r²SCAN+U predicts that Ba<sub>2</sub>CuO<sub>3</sub> (barium copper oxide) (space group Cmcm) has an incompressibility of 89 GPa.
r²SCAN+rVV10 gives Cu<sub>4</sub>TeS<sub>3</sub> (space group I-42m) a volume per atom of 18.6 Å^3/atom.
r²SCAN gives Ta<sub>5</sub>Ge<sub>3</sub> (tantalum germanide) (space group I4/mcm) a current spin polarisation (positive for majority spin) of 0.00 %, an ω<sub>p</sub>,min over all directions of 3.75 eV, an ω<sub>p</sub> (maximum over directions) of 4.03 eV, a ρ × λ of 17.1 10⁻¹⁶ Ω m², a ρ × λ (best axis) of 16.4 10⁻¹⁶ Ω m² and a ρλ along the worst axis of 18.7 10⁻¹⁶ Ω m².
r²SCAN predicts that CoBeP (cobalt beryllium phosphide) (space group Pnma) has a volume per atom of 9.8 Å^3/atom.
r²SCAN predicts that ZnSnN<sub>2</sub> (zinc tin nitride) (space group Pmc2<sub>1</sub>) has a theoretical band gap of 0.47 eV.
r²SCAN+D4 gives PtTe (space group P63mc) a theoretical band gap of 0.00 eV. Measurements on PtTe (orthorhombic) find a band gap of 0 eV (a metal, no gap).
r²SCAN+U gives Ba<sub>4</sub>SrFeSb<sub>2</sub>O<sub>12</sub> (space group Fmm2) a volume per atom of 14.8 Å^3/atom.
r²SCAN predicts that Ti<sub>3</sub>Nb<sub>2</sub>C<sub>3</sub>N<sub>2</sub> (space group P-3m1) has a ΔH<sub>f</sub> of -1.21 eV per atom.
r²SCAN predicts that Y<sub>2</sub>IrO<sub>6</sub> (yttrium iridium oxide) (space group P2<sub>1</sub>/c) has a ΔH<sub>f</sub> of -2.47 eV per atom.
phonons alone in r²SCAN, at 300 K predicts that Y<sub>2</sub>N (yttrium nitride) (space group R-3m) has an electron mean free path λ at 300 K (r2SCAN, with any SOC correction) of 3.8 nm and a resistivity due to phonon scattering at 300 K, calculated with the r2SCAN functional and any correction for spin-orbit interaction of 45.94 uOhm cm.
r²SCAN+rVV10 predicts that HfAs<sub>2</sub>Se<sub>2</sub> (space group R-3m) has a volumetric mass density of 6.30 g cm⁻³, an energy relative to competing phases of 20 meV/atom and a cohesion energy of 4.55 eV per atom.
Meep, on r²SCAN with the gap of HSE06 gives Ca<sub>12</sub>Al<sub>8</sub>Sb<sub>15</sub>As (space group Pm) a wire grid polarizer transmission (365 nm) of 58 %.